hexagonal barium dibromide (10-10) surface (P-62m), 7.3 Å film; r²SCAN; surface energy σ 0.26 J m⁻²
Y2Sc2Ge2N (I4/mmm); HSE (remark: doubtful: it includes the strain energy of another functional's geometry); E<sub>form</sub> -1.33 eV atom⁻¹
NiPt<sub>2</sub>Y<sub>3</sub> (P2<sub>1</sub>/m); r2SCAN+SOC; N(E) within ~0.4 eV of E<sub>F</sub> 0.617 states/eV per atom
ordered Mg<sub>0.4</sub>Cd<sub>0.4</sub>Zn<sub>0.2</sub>S<sub>0.6</sub>Se<sub>0.4</sub> (Cm); PET-OMAD-S (machine-learned potential); transverse sound velocity v<sub>t</sub> of the polycrystalline aggregate 2.092 km s⁻¹; θ<sub>D</sub> from elastic constants 243.2 K
TiNaK<sub>2</sub>OF<sub>5</sub> (I4mm), neutral potassium vacancy defect, 30-atom cell; DD-RSH-CAM (remark: doubtful: the run may have ended in a false, metastable or unconverged electronic or spin state); largest atomic spin magnetic moment 0.530 μ_B
Rb2CdF2Cl2 (I4/mmm), (100) surface, 6.9 Å film; HSE; valence band maximum below the vacuum level 6.82 eV
hexagonal GaInO<sub>3</sub>, indium-site phosphorus, 1 in 8; HSE; theoretical gap between the highest occupied and lowest unoccupied levels 1.640 eV
YCdGa (Cmcm); BEEF-vdW; N(E) within ~0.4 eV of E<sub>F</sub> 0.559 states/eV per atom
SnFe<sub>3</sub> (Fm-3m), iron-site zinc (next to 4 Fe and 4 Sn), 8.33% Zn; r²SCAN; N(E) within ~0.4 eV of E<sub>F</sub> 0.652 states/eV per atom; electron spin polarization in an energy window around E<sub>F</sub> -51.84 %; net magnetic moment of the simulation cell (spin only) 28.23 μ_B; largest atomic spin magnetic moment 2.823 μ_B
Sc3TaNb2C6 (C2/m), (010) surface, 14.3 Å film; r2SCAN+SOC (remark: doubtful: it includes the strain energy of another functional's geometry); surface energy σ 3.12 J m⁻²
Ca2Mg3Pd (R-3m), Zn substituting for Mg, 16.7% Zn; HSE; N(E) within ~0.4 eV of E<sub>F</sub> 0.460 states/eV per atom
TaZrHfS<sub>6</sub> (P312); vdW-DF-cx; theoretical E<sub>g</sub> 0.00 eV